First-principles data

Crystal, Case, Functional, Remark, Result
hawleyite (CdS), Mo in an interstitial position (Mo_{i}), HSE, a lower state may be missing; a further charge may be stable; this method missed its lab check, lower end of the stable charge-state range 0.00 e
amorphous phase of In-Ga-Zn-O with 3:1:2 cation stoichiometry, "In atom (bonded to 6 O at 2.06 to 2.42 Å), melt-quench model no. 1, without defects", r²SCAN, "such values missed their lab check, which had only other elements; a learned potential made the glass", ¹¹⁵In quadrupole coupling C_Q (eQV_zz/h) -228 MHz; η (EFG) 0.45